We ran r2SCAN on CsInMo2O8 (space group P-3) and found that its formation energy per atom is -2.15 eV/atom. We ran r2SCAN on Ra1 Sr1 (space group Pm-3m) and found that its formation energy per atom is 0.04 eV/atom. When Cs1 Cu3 S3 (space group P-62m) is calculated with PBE, the formation energy per atom is -0.42 eV/atom. We ran r²SCAN+rVV10 on Ba1 Mn2 Sb2 (space group I4/mmm) and found that its formation energy per atom is -0.74 eV/atom. We ran r²SCAN+D4 on Al1 Br6 Cu1 Hg1 (space group P1) and found that its formation energy per atom is -0.80 eV/atom. When Cl7 Cs1 S1 Zr1 (space group P1) is calculated with r²SCAN+rVV10, the formation energy per atom is -1.66 eV/atom. When BaAg2Au2Sb2 (space group R-3m) is calculated with r²SCAN+rVV10, the formation energy per atom is -0.34 eV/atom. When Ba2 F1 N1 (space group P-3m1) is calculated with r²SCAN+rVV10, the formation energy per atom is -2.03 eV/atom. We ran r2SCAN on Be1 Co1 Ni2 Si2 (space group P-3m1) and found that its formation energy per atom is -0.44 eV/atom. We ran r2SCAN on Os2 Ta1 Zn1 (space group Fm-3m) and found that its formation energy per atom is -0.20 eV/atom. We ran r2SCAN on ZrNbZn4 (space group F-43m) and found that its formation energy per atom is -0.28 eV/atom. When Ba1 Cl1 N3 (space group P21/m) is calculated with r²SCAN+rVV10, the formation energy per atom is -1.15 eV/atom. When Ca1 Li2 O4 Ti1 (space group P3121) is calculated with r2SCAN, the formation energy per atom is -2.91 eV/atom. We ran r2SCAN on Ag1 In1 Te1 (space group Pnma) and found that its formation energy per atom is -0.15 eV/atom. When Ir1 Si4 Tc3 (space group R3) is calculated with r2SCAN, the formation energy per atom is -0.57 eV/atom. We ran r2SCAN on Ga2 Li1 Pt1 (space group Fm-3m) and found that its formation energy per atom is -0.65 eV/atom.